{"compound": "CdP4", "space_group": "P21/c", "method": "DFT-r2SCAN", "shear modulus μ [GPa]": 32, "Young's modulus of elasticity [GPa]": 83}
{"compound": "BaNi₄Se₆", "space_group": "No. 12", "method": "DFT-r2SCAN", "shear modulus μ [GPa]": 15, "Young's modulus of elasticity [GPa]": 40}
{"compound": "ScTaAl4", "space_group": "F-43m", "method": "DFT-r2SCAN", "shear modulus μ [GPa]": 104, "Young's modulus of elasticity [GPa]": 246}
{"compound": "LiZrSn", "space_group": "P63/mmc", "system": "no spin", "method": "DFT-r2SCAN", "shear modulus μ [GPa]": 60, "Young's modulus of elasticity [GPa]": 146}
{"compound": "Ba₄Mg₂N₂O₃", "space_group": "No. 164", "method": "DFT-r2SCAN", "shear modulus μ [GPa]": 44.6, "Young's modulus of elasticity [GPa]": 113}
{"compound": "LaPt5", "space_group": "P6/mmm", "method": "DFT-r2SCAN", "shear modulus μ [GPa]": 77, "Young's modulus of elasticity [GPa]": 203}
{"compound": "cubic Laves phase Co₂Zr", "method": "DFT-PBE", "shear modulus μ [GPa]": 76.2, "Young's modulus of elasticity [GPa]": 197}
{"compound": "AgHf₂", "space_group": "No. 139", "method": "DFT-r2SCAN", "shear modulus μ [GPa]": 58, "Young's modulus of elasticity [GPa]": 150}
{"compound": "Co₂Ga₄K", "space_group": "No. 139", "method": "DFT-r2SCAN", "shear modulus μ [GPa]": 20, "Young's modulus of elasticity [GPa]": 52}
{"compound": "In₃Pt₂", "space_group": "No. 164", "method": "DFT-r2SCAN", "shear modulus μ [GPa]": 47, "Young's modulus of elasticity [GPa]": 126}
{"compound": "F₃₀Li₄NbTi₄V", "space_group": "No. 88", "method": "r²SCAN+rVV10", "shear modulus μ [GPa]": 18, "Young's modulus of elasticity [GPa]": 45}
{"compound": "beta-ClNZr", "method": "r²SCAN+rVV10", "shear modulus μ [GPa]": 26.6, "Young's modulus of elasticity [GPa]": 68.7}
{"compound": "BeCoSi", "space_group": "No. 44", "system": "without spin polarization", "method": "DFT-r2SCAN", "shear modulus μ [GPa]": 137, "Young's modulus of elasticity [GPa]": 337}
{"compound": "GeNNb₃", "space_group": "No. 63", "method": "DFT-r2SCAN", "shear modulus μ [GPa]": 101, "Young's modulus of elasticity [GPa]": 264}
{"compound": "C₄Hf₃Ta", "space_group": "No. 221", "method": "DFT-r2SCAN", "shear modulus μ [GPa]": 214.8, "Young's modulus of elasticity [GPa]": 509}
{"compound": "TiMoReB6", "space_group": "R3m", "system": "no spin", "method": "DFT-r2SCAN", "shear modulus μ [GPa]": 235, "Young's modulus of elasticity [GPa]": 562}